Simulation summary

Task: estimate the r2SCAN+rVV10 result for a free-standing (100) slab of polar orthorhombic (Pca21) Hf0.5Zr0.5O2 with 6 cation layers (polar axis: c, cation order: alternating Hf/Zr planes, biaxial strain: +3%, adsorbates: none) (remark: not checked against measurements; it may have no barrier to the lower form; only metastable).
Answer: polar displacement in the film's middle as a share of the bulk's (along the bulk's direction) 74 % and polar displacement of the cations relative to the anions in the film's middle (in-plane magnitude) 0.204 Å